Computed values

r²SCAN gives N1 S3 Y4 (Cmmm, no. 65) (remark: metallic, and in good metals electrons carry most of the heat) an electronic thermal conductivity LσT at room temperature (Wiedemann–Franz) of 19 W m-1 K-1, a B/G of 1.52, a longitudinal sound velocity of 6.35 km/s, a transverse sound velocity of 3.76 km/s, an average sound velocity of 4.16 km/s, a θ_Debye of 460 K and a lower limit of lattice thermal conductivity of 1.1 W m-1 K-1.

r²SCAN gives Cu4 Nb1 Pd1 (F4̄3m, no. 216) (remark: metallic, and in good metals electrons carry most of the heat) an electronic thermal conductivity LσT at room temperature (Wiedemann–Franz) of 15 W m-1 K-1, a B/G of 2.22, a longitudinal sound velocity of 5.60 km/s, a transverse sound velocity of 2.97 km/s, an average sound velocity of 3.32 km/s, a θ_Debye of 421 K and a lower limit of lattice thermal conductivity of 1.2 W m-1 K-1.

r²SCAN gives TiIn (P4/mmm) (remark: metallic, and in good metals electrons carry most of the heat) an electronic thermal conductivity LσT at room temperature (Wiedemann–Franz) of 45 W m-1 K-1, a B/G of 1.65, a longitudinal sound velocity of 4.94 km/s, a transverse sound velocity of 2.86 km/s, an average sound velocity of 3.18 km/s, a θ_Debye of 352 K and a lower limit of lattice thermal conductivity of 0.82 W m-1 K-1.

r²SCAN gives Ni3 Ru1 Si4 (Pm, no. 6) (remark: metallic, and in good metals electrons carry most of the heat) an electronic thermal conductivity LσT at room temperature (Wiedemann–Franz) of 29 W m-1 K-1, a B/G of 1.80, a longitudinal sound velocity of 7.20 km/s, a transverse sound velocity of 4.06 km/s, an average sound velocity of 4.52 km/s, a θ_Debye of 583 K and a lower limit of lattice thermal conductivity of 1.6 W m-1 K-1.